formula	case	functional	remark	⁶⁷Zn C_Q [MHz]
amorphous InGaZnO4 (cooled at 3 K/ps)	Zn atom (bonded to 4 O; 2.54 Å from the defect) at interstitial H (charge +1; as a hydroxyl; nearest metals Zn at 2.4 Å, Zn at 2.5 Å, In at 2.7 Å, Ga at 2.7 Å and Zn at 2.8 Å)	LAK on r2SCAN geometries	such values missed their lab check; a learned potential made the glass; includes a lasting rearrangement of the glass	-16.2